Simulation summary

Within r2SCAN, Ru substituting for Ni at the (110) twin boundary in MnP-type NiSi (1.47 solute atoms per nm²) is found to have a shortest Ru-Si contact of 2.34 angstrom, a shortest Ru-Ni contact of 2.66 angstrom, a Q_Bader of solute Ru of -0.96 e and an additional expansion perpendicular to the boundary plane vs. the clean boundary of 0.04 angstrom.